Computed values

crystal, space group, system, functional, result
α-quartz SiO2, -, "gallium–germanium complex (Ga_Si–Ge_Si), charge +1, spin 1, about C1 symmetry, nucleus: O with 1 Si at 1.70 Å and 1 Ga at 1.90 Å, 2.84 Å from the atom with the most spin", HSE06 hybrid DFT, ¹⁷O Fermi contact term -24.5 MHz; anisotropic ¹⁷O hyperfine coupling constant b (A∥ = a + 2b) -60.0 MHz; ¹⁷O quadrupole coupling constant -12.3 MHz; η_EFG 0.68; site spin magnetisation (Voronoi-cell integration) 0.792 electrons; s contribution to the site's PAW-sphere spin magnetisation 0.012 electrons
bixbyite In2O3, Ia-3, "Bi on In's site, charge +1, spin 1/2, on the In site with 6 O at a mean 2.19 Å, about C2 symmetry, nucleus: O with 3 In at 2.16 to 2.25 Å and 1 Bi at 2.25 Å, 2.25 Å from the atom with the most spin, mean of 2 alike", DD-PBE0 on HSE06 geometries, ¹⁷O Fermi contact term -40.1 MHz; anisotropic ¹⁷O hyperfine coupling constant b (A∥ = a + 2b) -19.3 MHz; ¹⁷O quadrupole coupling constant 0.67 MHz; site spin magnetisation (Voronoi-cell integration) 0.113 electrons